r²SCAN+rVV10 gives bare HfO2(001) (monoclinic, rearranged, 8.5 HF adsorbed per nm²) (1.05 nm^2 surface supercell) (remark: a rebuilt layer, which a real surface needn't reach) a mean Bader charge before the modification (surface Hf bonded to 2 F of the added atoms) of 2.65 e, a mean Bader charge after the modification (surface Hf bonded to 2 F of the added atoms) of 2.79 e, a mean length of the intact back bonds to O before the modification (surface Hf bonded to 2 F of the added atoms) of 2.069 Å and a mean length of the intact back bonds to O after the modification (surface Hf bonded to 2 F of the added atoms) of 2.151 Å.
r²SCAN+rVV10 predicts that initially clean Al(110) after adsorption of 8.9 Cl atoms per nm² (0.90 nm^2 surface supercell) (remark: a rebuilt layer, which a real surface needn't reach) has a mean Bader charge before the modification (surface Al bonded to 1 Cl of the added atoms) of -0.07 e, a mean Bader charge after the modification (surface Al bonded to 1 Cl of the added atoms) of 0.52 e, a mean length of the intact back bonds to Al before the modification (surface Al bonded to 1 Cl of the added atoms) of 2.787 Å and a mean length of the intact back bonds to Al after the modification (surface Al bonded to 1 Cl of the added atoms) of 2.798 Å.
r²SCAN+rVV10 predicts that Br-covered Si(100) at 8.5 Br atoms/nm², starting from the clean p(2×2) buckled-dimer surface (1.18 nm^2 surface supercell) (remark: a rebuilt layer, which a real surface needn't reach) has a mean Bader charge before the modification (surface Si bonded to 1 Br of the added atoms) of -0.08 e, a mean Bader charge after the modification (surface Si bonded to 1 Br of the added atoms) of 0.63 e, a mean length of the intact back bonds to Si before the modification (surface Si bonded to 1 Br of the added atoms) of 2.348 Å and a mean length of the intact back bonds to Si after the modification (surface Si bonded to 1 Br of the added atoms) of 2.400 Å.
r²SCAN+rVV10 predicts that initially bare Ni(100), after adsorbing 8.3 S per nm² (0.96 nm² cell) has a mean Bader charge before the modification (surface Ni bonded to 2 S of the added atoms) of -0.01 e, a mean Bader charge after the modification (surface Ni bonded to 2 S of the added atoms) of 0.23 e, a mean length of the intact back bonds to Ni before the modification (surface Ni bonded to 2 S of the added atoms) of 2.428 Å and a mean length of the intact back bonds to Ni after the modification (surface Ni bonded to 2 S of the added atoms) of 2.465 Å.
r²SCAN+rVV10 gives HCl-modified α-Al2O3(0001) (7.3 molecules/nm² adsorbed on the bare surface) (1.37 nm^2 surface supercell) (remark: a rebuilt layer, which a real surface needn't reach) a mean Bader charge before the modification (surface Al bonded to 1 Cl of the added atoms) of 2.55 e, a mean Bader charge after the modification (surface Al bonded to 1 Cl of the added atoms) of 2.56 e, a mean length of the intact back bonds to O before the modification (surface Al bonded to 1 Cl of the added atoms) of 1.687 Å and a mean length of the intact back bonds to O after the modification (surface Al bonded to 1 Cl of the added atoms) of 1.776 Å.
r²SCAN+rVV10 gives initially clean Cu(111) after adsorption of 9.1 Cl atoms per nm² (0.66 nm^2 surface supercell) a mean Bader charge before the modification (surface Cu bonded to 1 Cl of the added atoms) of -0.03 e, a mean Bader charge after the modification (surface Cu bonded to 1 Cl of the added atoms) of 0.19 e, a mean length of the intact back bonds to Cu before the modification (surface Cu bonded to 1 Cl of the added atoms) of 2.513 Å and a mean length of the intact back bonds to Cu after the modification (surface Cu bonded to 1 Cl of the added atoms) of 2.496 Å.
r²SCAN+rVV10 predicts that Si0.5Ge0.5(100)-(2×1) with one H per dimer atom, at an adsorbed HCl amount of 3.3 nm⁻² (1.23 nm^2 surface supercell) (remark: a rebuilt layer, which a real surface needn't reach; one random arrangement of the alloy) has a mean Bader charge before the modification (surface Ge bonded to 1 H of the added atoms) of 0.14 e, a mean Bader charge after the modification (surface Ge bonded to 1 H of the added atoms) of 0.54 e, a mean length of the intact back bonds to Ge, Si before the modification (surface Ge bonded to 1 H of the added atoms) of 2.424 Å and a mean length of the intact back bonds to Ge, Si after the modification (surface Ge bonded to 1 H of the added atoms) of 2.396 Å.
r²SCAN+rVV10 gives initially clean W(110) after adsorption of 7.1 F atoms per nm² (0.85 nm^2 surface supercell) a mean Bader charge before the modification (surface W bonded to 1 F of the added atoms) of -0.07 e, a mean Bader charge after the modification (surface W bonded to 1 F of the added atoms) of 0.27 e, a mean length of the intact back bonds to W before the modification (surface W bonded to 1 F of the added atoms) of 2.717 Å and a mean length of the intact back bonds to W after the modification (surface W bonded to 1 F of the added atoms) of 2.724 Å.
r²SCAN+rVV10 gives 1.8 HF per nm² adsorbed on hydroxylated wurtzite ZnO(0001) with 5.6 bridging OH per nm² (1.08 nm^2 surface supercell) (remark: a rebuilt layer, which a real surface needn't reach; the polar slab has an unscreened field) a mean Bader charge before the modification (surface Zn bonded to 1 F of the added atoms) of 1.31 e, a mean Bader charge after the modification (surface Zn bonded to 1 F of the added atoms) of 1.33 e, a mean length of the intact back bonds to O before the modification (surface Zn bonded to 1 F of the added atoms) of 1.986 Å and a mean length of the intact back bonds to O after the modification (surface Zn bonded to 1 F of the added atoms) of 1.969 Å.
r²SCAN+rVV10 predicts that a rearranged form of amorphous Si3N4 with F and NH, after replacing 2.6 N per nm² by 3 F each (1.16 nm^2 surface supercell) (remark: a rebuilt layer, which a real surface needn't reach; one patch of a glass that a learned potential made) has a mean Bader charge before the modification (lifted surface Si bonded to 3 F of the added atoms) of 3.19 e, a mean Bader charge after the modification (lifted surface Si bonded to 3 F of the added atoms) of 3.35 e, a mean length of the intact back bonds to N before the modification (lifted surface Si bonded to 3 F of the added atoms) of 1.721 Å and a mean length of the intact back bonds to N after the modification (lifted surface Si bonded to 3 F of the added atoms) of 1.702 Å.
r²SCAN+rVV10 predicts that initially clean monoclinic ZrO2(-111) with 3.0 HCl per nm² adsorbed (1.33 nm^2 surface supercell) has a mean Bader charge before the modification (surface Zr bonded to 1 Cl of the added atoms) of 2.65 e, a mean Bader charge after the modification (surface Zr bonded to 1 Cl of the added atoms) of 2.66 e, a mean length of the intact back bonds to O before the modification (surface Zr bonded to 1 Cl of the added atoms) of 2.133 Å and a mean length of the intact back bonds to O after the modification (surface Zr bonded to 1 Cl of the added atoms) of 2.157 Å.
r²SCAN+rVV10 predicts that initially bare Ir(111), after adsorbing 3.9 F per nm² (0.76 nm² cell) has a mean Bader charge before the modification (surface Ir bonded to 1 F of the added atoms) of -0.07 e, a mean Bader charge after the modification (surface Ir bonded to 1 F of the added atoms) of 0.37 e, a mean length of the intact back bonds to Ir before the modification (surface Ir bonded to 1 F of the added atoms) of 2.699 Å and a mean length of the intact back bonds to Ir after the modification (surface Ir bonded to 1 F of the added atoms) of 2.720 Å.
r²SCAN+rVV10 gives the hydroxylated bixbyite In2O3(111) surface bearing 3.4 bridging OH/nm², after 3.4 OH/nm² were substituted by Cl (1.78 nm^2 surface supercell) a mean Bader charge before the modification (surface In bonded to 1 Cl of the added atoms) of 1.95 e, a mean Bader charge after the modification (surface In bonded to 1 Cl of the added atoms) of 1.93 e, a mean length of the intact back bonds to O before the modification (surface In bonded to 1 Cl of the added atoms) of 2.200 Å and a mean length of the intact back bonds to O after the modification (surface In bonded to 1 Cl of the added atoms) of 2.187 Å.
r²SCAN+rVV10 gives Br-substituted hydroxylated hexagonal La2O3(0001) (rearranged OH termination, 10.0 OH replaced per nm²) (1.20 nm^2 surface supercell) (remark: a rebuilt layer, which a real surface needn't reach) a mean Bader charge before the modification (surface La bonded to 2 Br of the added atoms) of 2.10 e, a mean Bader charge after the modification (surface La bonded to 2 Br of the added atoms) of 2.07 e, a mean length of the intact back bonds to O before the modification (surface La bonded to 2 Br of the added atoms) of 2.449 Å and a mean length of the intact back bonds to O after the modification (surface La bonded to 2 Br of the added atoms) of 2.358 Å.
r²SCAN+rVV10 predicts that originally adsorbate-free NiSi(010) (space group setting Pnma, shortest cell edge b) after an uptake of 7.1 I atoms/nm² (1.13 nm^2 surface supercell) (remark: a rebuilt layer, which a real surface needn't reach; the starting surface has a lower form) has a mean Bader charge before the modification (surface Ni bonded to 1 I of the added atoms) of -0.41 e, a mean Bader charge after the modification (surface Ni bonded to 1 I of the added atoms) of -0.32 e, a mean length of the intact back bonds to Si before the modification (surface Ni bonded to 1 I of the added atoms) of 2.285 Å and a mean length of the intact back bonds to Si after the modification (surface Ni bonded to 1 I of the added atoms) of 2.294 Å.
r²SCAN+rVV10 gives NH2/NH3-terminated AlN(0001) (3:1, one ligand on every top Al) after HF adsorption at 8.0 nm⁻² (1.00 nm^2 surface supercell) (remark: the polar slab has an unscreened field) a mean Bader charge before the modification (lifted surface N bonded to 1 H of the added atoms) of -1.51 e and a mean Bader charge after the modification (lifted surface N bonded to 1 H of the added atoms) of -1.14 e.
r²SCAN+rVV10 predicts that a rearranged form of amorphous InGaZnO4 with OH, after adsorbing 3.4 HF per nm² (1.16 nm² cell) (remark: a rebuilt layer, which a real surface needn't reach; one patch of a glass that a learned potential made) has a mean Bader charge before the modification (surface O bonded to 1 H of the added atoms) of -1.28 e, a mean Bader charge after the modification (surface O bonded to 1 H of the added atoms) of -1.30 e, a mean length of the intact back bonds to Ga, In, Zn before the modification (surface O bonded to 1 H of the added atoms) of 1.988 Å and a mean length of the intact back bonds to Ga, In, Zn after the modification (surface O bonded to 1 H of the added atoms) of 2.063 Å.
r²SCAN+rVV10 predicts that restructured a-SiO2 with F after adsorption of 4.1 HF molecules per nm² (1.45 nm^2 surface supercell) (remark: a rebuilt layer, which a real surface needn't reach; one patch of a glass that a learned potential made) has a mean Bader charge before the modification (lifted surface O bonded to 2 H of the added atoms) of -1.68 e and a mean Bader charge after the modification (lifted surface O bonded to 2 H of the added atoms) of -1.19 e.
r²SCAN+rVV10 predicts that a rearranged form of fluorinated rutile TiO2(110), with terminal F and bridging F, after replacing 5.2 O per nm² by 2 F each (1.15 nm^2 surface supercell) (remark: a rebuilt layer, which a real surface needn't reach; sensitive to the slab's thickness) has a mean Bader charge before the modification (lifted surface Ti bonded to 3 F of the added atoms) of 2.41 e, a mean Bader charge after the modification (lifted surface Ti bonded to 3 F of the added atoms) of 2.50 e, a mean length of the intact back bonds to F before the modification (lifted surface Ti bonded to 3 F of the added atoms) of 1.946 Å and a mean length of the intact back bonds to F after the modification (lifted surface Ti bonded to 3 F of the added atoms) of 2.051 Å.
r²SCAN+rVV10 gives HBr/β-Ga2O3(010) (reconstructed, initially bare, HBr coverage 2.9 nm⁻²) (1.37 nm^2 surface supercell) a mean Bader charge before the modification (surface O bonded to 1 H of the added atoms) of -1.21 e, a mean Bader charge after the modification (surface O bonded to 1 H of the added atoms) of -1.27 e, a mean length of the intact back bonds to Ga before the modification (surface O bonded to 1 H of the added atoms) of 1.825 Å and a mean length of the intact back bonds to Ga after the modification (surface O bonded to 1 H of the added atoms) of 1.950 Å.
r²SCAN+rVV10 gives initially unpassivated RuAl(110) with sulfur adsorbed to an areal density of 4.0 atoms/nm² (1.00 nm^2 surface supercell) (remark: r2SCAN+rVV10's magnetism here may be an artefact) a mean Bader charge before the modification (surface Ru bonded to 1 S of the added atoms) of -1.83 e, a mean Bader charge after the modification (surface Ru bonded to 1 S of the added atoms) of -1.50 e, a mean length of the intact back bonds to Al before the modification (surface Ru bonded to 1 S of the added atoms) of 2.577 Å and a mean length of the intact back bonds to Al after the modification (surface Ru bonded to 1 S of the added atoms) of 2.603 Å.
r²SCAN+rVV10 predicts that 4H-SiC(0001), with one H on each top Si atom, after adsorbing 2.0 HCl per nm² (0.98 nm^2 surface supercell) (remark: a rebuilt layer, which a real surface needn't reach; on the hexagonally stacked one of this polytype's two terraces) has a mean Bader charge before the modification (surface C bonded to 1 H of the added atoms) of -2.89 e, a mean Bader charge after the modification (surface C bonded to 1 H of the added atoms) of -2.18 e, a mean length of the intact back bonds to Si before the modification (surface C bonded to 1 H of the added atoms) of 1.883 Å and a mean length of the intact back bonds to Si after the modification (surface C bonded to 1 H of the added atoms) of 1.869 Å.
r²SCAN+rVV10 gives initially bare bixbyite Y2O3(111), after adsorbing 0.5 HCl per nm² (1.94 nm² cell) a mean Bader charge before the modification (surface Y bonded to 1 Cl of the added atoms) of 2.18 e, a mean Bader charge after the modification (surface Y bonded to 1 Cl of the added atoms) of 2.21 e, a mean length of the intact back bonds to O before the modification (surface Y bonded to 1 Cl of the added atoms) of 2.231 Å and a mean length of the intact back bonds to O after the modification (surface Y bonded to 1 Cl of the added atoms) of 2.265 Å.
r²SCAN+rVV10 gives initially unpassivated NiAl(110) with sulfur adsorbed to an areal density of 13.0 atoms/nm² (0.92 nm^2 surface supercell) (remark: a rebuilt layer, which a real surface needn't reach) a mean Bader charge before the modification (surface Ni bonded to 2 S of the added atoms) of -1.81 e, a mean Bader charge after the modification (surface Ni bonded to 2 S of the added atoms) of -0.56 e, a mean length of the intact back bonds to Al before the modification (surface Ni bonded to 2 S of the added atoms) of 2.427 Å and a mean length of the intact back bonds to Al after the modification (surface Ni bonded to 2 S of the added atoms) of 2.554 Å.